Calculated properties

crystal	system	theory	remark	result
InGaZnO4 (space group R3m) doped with 1.4×10²¹ cm⁻³ Mg on 11.1% of the Zn sites	undoped r2SCAN cell shape and volume, crystal with Ga layers distinct from Zn layers, periodically placed neutral dopants	r²SCAN	not checked against measurements	average linear lattice strain if the cell were allowed to relax -0.019 %; lattice strain Δc/c₀ at zero stress -0.212 %; linear strain transverse to c on releasing the cell constraint 0.078 %; solute lattice expansion coefficient (linear strain per solute number density) -0.14 Å^3; calculated ΔEg from dopant-induced strain only 0.007 eV
Y-doped ZnO (P63mc, 2.78% of Zn sites substituted, 1.2×10²¹ cm⁻³)	neutral dopants arranged periodically, cell fixed to the undoped r2SCAN cell	r²SCAN	not checked against measurements	average linear lattice strain if the cell were allowed to relax 0.509 %; lattice strain Δc/c₀ at zero stress 0.258 %; linear strain transverse to c on releasing the cell constraint 0.634 %; solute lattice expansion coefficient (linear strain per solute number density) 4.33 Å^3; calculated ΔEg from dopant-induced strain only -0.018 eV
In2O3 (Ia-3) with H on 4.17% of the O sites (1.9×10²¹ cm⁻³)	periodic array of neutral dopants, at the undoped r2SCAN lattice	r²SCAN	not checked against measurements	average linear lattice strain if the cell were allowed to relax 0.329 %; solute lattice expansion coefficient (linear strain per solute number density) 1.72 Å^3; calculated ΔEg from dopant-induced strain only -0.056 eV
W-site-doped 2H-WS2 (P63/mmc) with an atomic ratio V/(W + V) of 2% (3.7×10²⁰ cm⁻³)	layered bulk, ordered array of neutral dopants, undoped r2SCAN+rVV10 cell	r²SCAN+rVV10	not checked against measurements	average linear lattice strain if the cell were allowed to relax -0.123 %; lattice strain Δc/c₀ at zero stress -0.484 %; linear strain transverse to c on releasing the cell constraint 0.058 %; solute lattice expansion coefficient (linear strain per solute number density) -3.34 Å^3; calculated ΔEg from dopant-induced strain only -0.026 eV
hexagonal SiC (4H, P6₃mc) with 1.3×10²¹ Ga atoms/cm³ occupying 2.78% of the C positions	periodic array of neutral dopants, site beside 4 Si (hexagonal), at the undoped r2SCAN lattice, site symmetry 3m	r²SCAN	not checked against measurements; another form is close in energy, and other methods may prefer it	average linear lattice strain if the cell were allowed to relax 0.759 %; lattice strain Δc/c₀ at zero stress 0.982 %; linear strain transverse to c on releasing the cell constraint 0.648 %; solute lattice expansion coefficient (linear strain per solute number density) 5.65 Å^3; calculated ΔEg from dopant-induced strain only -0.016 eV
InAs (F-43m) with Mg on 3.7% of the In sites (6.6×10²⁰ cm⁻³)	periodic array of neutral dopants, at the undoped r2SCAN+rVV10 lattice	r²SCAN	not checked against measurements	average linear lattice strain if the cell were allowed to relax -0.105 %; solute lattice expansion coefficient (linear strain per solute number density) -1.60 Å^3; calculated ΔEg from dopant-induced strain only 0.017 eV
Ge-site-doped SiGe (F-43m) with 3.7×10²⁰ P atoms per cm³ (1.56% of that sublattice)	ordered alloy, periodic dopants in charge state q = 0, undoped lattice parameters from r2SCAN	r²SCAN	not checked against measurements	average linear lattice strain if the cell were allowed to relax -0.092 %; solute lattice expansion coefficient (linear strain per solute number density) -2.51 Å^3; calculated ΔEg from dopant-induced strain only -0.004 eV
β-Ga2O3 (C2/m) with Zr on 2.5% of the Ga sites (9.5×10²⁰ cm⁻³)	periodic array of neutral dopants, site beside 6 O, at the undoped r2SCAN lattice	r²SCAN	not checked against measurements	average linear lattice strain if the cell were allowed to relax 0.469 %; lattice strain along a if the cell were freed 0.533 %; lattice strain along b if the cell were freed 0.485 %; lattice strain normal to a and b if the cell were freed 0.389 %; solute lattice expansion coefficient (linear strain per solute number density) 4.93 Å^3; calculated ΔEg from dopant-induced strain only -0.112 eV
InGaZnO4 (R3m) with [Al_Zn] = 7.7×10²⁰ cm⁻³ (6.25% of all Zn sites)	undoped r2SCAN cell shape and volume, crystal with Ga layers distinct from Zn layers, periodically placed neutral dopants	r²SCAN	not checked against measurements	average linear lattice strain if the cell were allowed to relax 0.010 %; lattice strain Δc/c₀ at zero stress -0.060 %; linear strain transverse to c on releasing the cell constraint 0.046 %; solute lattice expansion coefficient (linear strain per solute number density) 0.14 Å^3; calculated ΔEg from dopant-induced strain only 0.001 eV
InGaZnO4 (space group R3m) doped with 1.4×10²¹ cm⁻³ Tl on 11.1% of the In sites	undoped r2SCAN cell shape and volume, crystal with Ga layers distinct from Zn layers, periodically placed neutral dopants	r²SCAN	not checked against measurements	average linear lattice strain if the cell were allowed to relax 0.175 %; lattice strain Δc/c₀ at zero stress 0.066 %; linear strain transverse to c on releasing the cell constraint 0.229 %; solute lattice expansion coefficient (linear strain per solute number density) 1.28 Å^3; calculated ΔEg from dopant-induced strain only -0.017 eV
7.6×10²⁰ cm⁻³ As-doped SiC (polytype 3C, F-43m, C-site dopant fraction 1.56%)	neutral dopants arranged periodically, cell fixed to the undoped r2SCAN cell	r²SCAN	not checked against measurements	average linear lattice strain if the cell were allowed to relax 0.371 %; solute lattice expansion coefficient (linear strain per solute number density) 4.91 Å^3; calculated ΔEg from dopant-induced strain only 0.007 eV
In-site-doped InAs (F-43m) with 6.6×10²⁰ Be atoms per cm³ (3.7% of that sublattice)	neutral dopants in a periodic supercell, undoped r2SCAN+rVV10 lattice parameters	r²SCAN	not checked against measurements	average linear lattice strain if the cell were allowed to relax -0.574 %; solute lattice expansion coefficient (linear strain per solute number density) -8.72 Å^3; calculated ΔEg from dopant-induced strain only 0.095 eV
4.5×10²⁰ cm⁻³ Sn-doped SiC (polytype 3C, F-43m, Si-site dopant fraction 0.926%)	neutral dopants arranged periodically, cell fixed to the undoped r2SCAN cell	r²SCAN	not checked against measurements	average linear lattice strain if the cell were allowed to relax 0.145 %; solute lattice expansion coefficient (linear strain per solute number density) 3.24 Å^3; calculated ΔEg from dopant-induced strain only 0.003 eV
Ca-doped ZnO (P63mc, 2.78% of Zn sites substituted, 1.2×10²¹ cm⁻³)	neutral dopants arranged periodically, cell fixed to the undoped r2SCAN cell	r²SCAN	not checked against measurements	average linear lattice strain if the cell were allowed to relax 0.350 %; lattice strain Δc/c₀ at zero stress 0.168 %; linear strain transverse to c on releasing the cell constraint 0.441 %; solute lattice expansion coefficient (linear strain per solute number density) 2.98 Å^3; calculated ΔEg from dopant-induced strain only -0.012 eV
3C-SiC (F-43m) with Ga on 3.7% of the Si sites (1.8×10²¹ cm⁻³)	periodic array of neutral dopants, at the undoped r2SCAN lattice	r²SCAN	not checked against measurements	average linear lattice strain if the cell were allowed to relax 0.253 %; solute lattice expansion coefficient (linear strain per solute number density) 1.41 Å^3; calculated ΔEg from dopant-induced strain only 0.005 eV
4.5×10²⁰ cm⁻³ Al-doped SiC (polytype 3C, F-43m, C-site dopant fraction 0.926%)	neutral dopants arranged periodically, cell fixed to the undoped r2SCAN cell	r²SCAN	not checked against measurements	average linear lattice strain if the cell were allowed to relax 0.276 %; solute lattice expansion coefficient (linear strain per solute number density) 6.15 Å^3; calculated ΔEg from dopant-induced strain only 0.005 eV
SnO2 (P42/mnm) doped on the Sn site at an atomic ratio Si/(Si+Sn) of 6.25% (1.7×10²¹ cm⁻³)	neutral dopants arranged periodically, cell fixed to the undoped r2SCAN cell	r²SCAN	not checked against measurements	average linear lattice strain if the cell were allowed to relax -0.783 %; lattice strain Δc/c₀ at zero stress -0.991 %; linear strain transverse to c on releasing the cell constraint -0.679 %; solute lattice expansion coefficient (linear strain per solute number density) -4.54 Å^3; calculated ΔEg from dopant-induced strain only 0.281 eV
Ti-doped ZnO (P63mc, 2.78% of Zn sites substituted, 1.2×10²¹ cm⁻³)	neutral dopants arranged periodically, cell fixed to the undoped r2SCAN cell	r²SCAN	not checked against measurements	average linear lattice strain if the cell were allowed to relax 0.368 %; lattice strain Δc/c₀ at zero stress 0.459 %; linear strain transverse to c on releasing the cell constraint 0.323 %; solute lattice expansion coefficient (linear strain per solute number density) 3.13 Å^3; calculated ΔEg from dopant-induced strain only -0.018 eV
zinc-blende SiC (3C, F-43m) with 6.25% Sn substitution on the Si sublattice (3.0×10²¹ dopants/cm³)	neutral dopants arranged periodically, cell fixed to the undoped r2SCAN cell	r²SCAN	not checked against measurements	average linear lattice strain if the cell were allowed to relax 0.997 %; solute lattice expansion coefficient (linear strain per solute number density) 3.30 Å^3; calculated ΔEg from dopant-induced strain only 0.019 eV
InGaZnO4 (space group R3m) doped with 1.4×10²¹ cm⁻³ Si on 11.1% of the In sites	undoped r2SCAN cell shape and volume, crystal with Ga layers distinct from Zn layers, periodically placed neutral dopants	r²SCAN	not checked against measurements	average linear lattice strain if the cell were allowed to relax -0.458 %; lattice strain Δc/c₀ at zero stress -0.020 %; linear strain transverse to c on releasing the cell constraint -0.677 %; solute lattice expansion coefficient (linear strain per solute number density) -3.36 Å^3; calculated ΔEg from dopant-induced strain only 0.042 eV
heavily molybdenum-doped β-Ga2O3 (C2/m) with dopants occupying 8.33% of the gallium sites (3.2×10²¹ atoms/cm³)	periodic array of neutral dopants, site beside 6 O, at the undoped r2SCAN lattice	r²SCAN	not checked against measurements	average linear lattice strain if the cell were allowed to relax 0.765 %; lattice strain along a if the cell were freed 0.791 %; lattice strain along b if the cell were freed 1.027 %; lattice strain normal to a and b if the cell were freed 0.477 %; solute lattice expansion coefficient (linear strain per solute number density) 2.41 Å^3; calculated ΔEg from dopant-induced strain only -0.178 eV
In-site-doped InAs (F-43m) with 5.6×10²⁰ Zn atoms per cm³ (3.12% of that sublattice)	neutral dopants in a periodic supercell, undoped r2SCAN+rVV10 lattice parameters	r²SCAN	not checked against measurements	average linear lattice strain if the cell were allowed to relax -0.256 %; solute lattice expansion coefficient (linear strain per solute number density) -4.61 Å^3; calculated ΔEg from dopant-induced strain only 0.042 eV
3C-SiC (F-43m) with Ge on 3.12% of the Si sites (1.5×10²¹ cm⁻³)	periodic array of neutral dopants, at the undoped r2SCAN lattice	r²SCAN	not checked against measurements	average linear lattice strain if the cell were allowed to relax 0.155 %; solute lattice expansion coefficient (linear strain per solute number density) 1.02 Å^3; calculated ΔEg from dopant-induced strain only 0.003 eV
InP (F-43m) with Sn on 3.7% of the In sites (7.3×10²⁰ cm⁻³)	periodic array of neutral dopants, at the undoped r2SCAN+rVV10 lattice	r²SCAN	not checked against measurements; rough, as the carriers share unlike valleys	average linear lattice strain if the cell were allowed to relax 0.197 %; solute lattice expansion coefficient (linear strain per solute number density) 2.71 Å^3; calculated ΔEg from dopant-induced strain only -0.035 eV